First-principles data

Si dangling bond (three O back bonds) near the interface of SiO2 with the polar faces of 4H-SiC, 4.6 Å into the amorphous SiO2 from interface 1, the Si face, (0001), of 4H-SiC against SiO2, total charge 0, reaction: Si• + H2 → Si-H + H by DFT-r2SCAN (remark: one path at one site in one model; the same calculation in HSE06 missed its lab check) => activation energy of the forward reaction 0.45 eV, reverse barrier 0.09 eV, energy of reaction (final minus initial state) 0.36 eV
O vacancy near the interface between monoclinic HfO2(001) and amorphous SiO2, HfO2 on top, 2.5 Å into the monoclinic HfO2 from interface 1, total charge 0, reaction: among the atoms of the O vacancy + H2, a step that breaks Hf-H and forms Hf-H and Hf-H by DFT-HSE06 (remark: one path at one site in one model; a more direct path may be much lower; the start was held apart, and is no minimum; a doubtful saddle; no saddle lies above both ends; not checked against measurements) => activation energy of the forward reaction 0.00 eV
Si• with Ge, O and Si back bonds near the interface of HfO2/SiO2 on Si0.75Ge0.25(001) coherently strained to Si, 0.6 Å into the Si0.75Ge0.25 from interface 1, the upper (001) face of Si0.75Ge0.25 against SiO2, total charge 0, reaction: Si• + H2S → Si-SH + H by DFT-r2SCAN (remark: one path at one site in one model; the released atom ends up bonded, not free; more than one step, with one saddle converged; not checked against measurements) => activation energy of the forward reaction 0.32 eV, reverse barrier 0.32 eV
regular Si-O bond near the interface of SiO2 on the polar faces of GaN, 1.3 Å into the amorphous SiO2 from interface 1, the Ga face, (0001), of GaN against SiO2, total charge 0, reaction: Si-O + HF → Si-F + H-O by HISS (remark: one path at one site in one model; not checked against measurements) => activation energy of the forward reaction 1.95 eV, reverse barrier 2.38 eV, energy of reaction (final minus initial state) -0.43 eV
an O vacancy near the interface of orthorhombic Hf0.5Zr0.5O2(100) on amorphous SiO2, 0.7 Å into the orthorhombic Hf0.5Zr0.5O2 from interface 1, total charge +1, reaction: H in the O vacancy → the vacancy + H on a nearby anion by DFT-r2SCAN (remark: one path at one site in one model; not checked against measurements) => activation energy of the forward reaction 3.06 eV, reverse barrier 0.41 eV, energy of reaction (final minus initial state) 2.65 eV
SiO2 on biaxially strained Si0.75Ge0.25(001) (in-plane lattice constant of Si), Si dangling bond (backed by two Si and one Ge, a centre of the Pb family) near the interface, 0.9 Å into the Si0.75Ge0.25 from interface 1, total charge 0, reaction: Si-H → bare Si + H in a nearby bond by DFT-r2SCAN (remark: one path at one site in one model; more than one step, with one saddle converged; the same calculation in HSE06 missed its lab check) => activation energy of the forward reaction 2.48 eV
near-interface N dangling bond back-bonded to two Si for Si2N2O on Si(001), 0.9 Å into the amorphous Si2N2O from interface 1, total charge 0, reaction: N• + H2 → N-H + H by DFT-HSE06 (remark: one path at one site in one model; the dangling bond's spin starts on another atom; the released atom ends up bonded, not free; an end point may not be fully relaxed; more than one step, with one saddle converged; not checked against measurements) => activation energy of the forward reaction 0.97 eV
regular O atom near the interface of amorphous Al2O3 on bixbyite In2O3(001), 1.1 Å into the amorphous Al2O3 from interface 2, total charge +1, reaction: O-H → H on another O, sought towards the channel's middle by HISS (remark: one path at one site in one model; not checked against measurements) => activation energy of the forward reaction 0.35 eV, reverse barrier 0.43 eV, energy of reaction (final minus initial state) -0.09 eV
a Si dangling bond (backed by three O) near the interface of SiO2 on Si(001) (model 3), 3.6 Å into the amorphous SiO2 from interface 2, total charge 0, reaction: Si• + H2O → Si-OH + H by DFT-HSE06 (remark: one path at one site in one model; the released atom ends up bonded, not free; not checked against measurements) => activation energy of the forward reaction 0.99 eV
Si dangling bond back-bonded to three Si atoms near the HfO2/Si(001) interface, 0.6 Å into the Si from interface 1, the upper (001) face of Si against HfO2, total charge 0, reaction: Si• + H2O → Si-OH + H by DFT-r2SCAN (remark: one path at one site in one model; the released atom ends up bonded, not free; an end point may not be fully relaxed; more than one step, with one saddle converged; not checked against measurements) => activation energy of the forward reaction 1.46 eV, reverse barrier 1.19 eV
Si dangling bond back-bonded to three Si atoms near the HfSiO4/Si(001) interface, 0.6 Å into the Si from interface 1, the upper (001) face of Si against HfSiO4, total charge 0, reaction: Si• + HF → Si-F + H by DFT-r2SCAN (remark: one path at one site in one model; the released atom ends up bonded, not free; more than one step, with one saddle converged; not checked against measurements) => activation energy of the forward reaction 1.24 eV, reverse barrier 0.49 eV
threefold-coordinated Ga with a dangling bond, bonded to two As and one O, near the interface of Al2O3 on the cation-terminated In0.5Ga0.5As(001) surface, 0.5 Å into the In0.5Ga0.5As from interface 1, the upper cation-terminated (001) face of In0.5Ga0.5As against Al2O3, total charge 0, reaction: Ga• + H2 → Ga-H + H by HISS (remark: one path at one site in one model; the released atom ends up bonded, not free; not checked against measurements) => activation energy of the forward reaction 0.94 eV